Simulation summary

DFT (r2SCAN) run on Mn₂Se₂Te (Immm) finished: product of resistivity and electron mean free path along the least favourable axis = 35.6 ×10⁻¹⁶ Ω m², degree of spin polarization of the current = 100 %
DFT (r2SCAN) run on BaRh2GeP (I4mm) finished: product of resistivity and electron mean free path along the least favourable axis = 36.5 ×10⁻¹⁶ Ω m²
DFT (r2SCAN) run on Ca₃ScSe₄ (Cmmm) finished: product of resistivity and electron mean free path along the least favourable axis = 34.1 ×10⁻¹⁶ Ω m², degree of spin polarization of the current = 3 %
DFT (r2SCAN) run on SrAu2ZnSi (I-4m2) finished: product of resistivity and electron mean free path along the least favourable axis = 31.3 ×10⁻¹⁶ Ω m²
DFT (r2SCAN) run on NNaTl (C2/m) finished: product of resistivity and electron mean free path along the least favourable axis = 40.0 ×10⁻¹⁶ Ω m²
DFT (r2SCAN) run on MnPt₇Sb₂ (I4/mmm) finished: product of resistivity and electron mean free path along the least favourable axis = 17.0 ×10⁻¹⁶ Ω m²
DFT (r2SCAN) run on Y3ScSi2C (Immm) finished: product of resistivity and electron mean free path along the least favourable axis = 179 ×10⁻¹⁶ Ω m²
DFT (r2SCAN) run on In₃ScZr₁₂ (P4/mmm) finished: product of resistivity and electron mean free path along the least favourable axis = 26.5 ×10⁻¹⁶ Ω m²